Calculated properties

PtSnS2TeSe (space group Pm)
functional: DFT-LDA
density of electronic states g(E) within roughly 0.4 eV on either side of the Fermi level: 0.265 states/eV per atom

(010)-oriented ordered Cd0.5Zn0.5O surface (space group Cm), 6.8 Å thick
functional: DFT-LDA
EA: 5.18 eV